Computed values

Crystal	Symmetry	System	Theory	Near-Fermi-level density of states (DOS, window half-width ≈ 0.4 eV) [states/eV per atom]	DOS spin polarization near E_F [%]	net magnetic moment of the simulation cell (spin only) [Bohr magnetons]	Largest local spin magnetic moment μ_spin [Bohr magnetons]
intermetallic Mn3PtNi8	P4/mmm, No. 123	point defect Co(Ni) (site 2 of 3), 12.5% Co	WC	1.117	1.16	15.03	3.300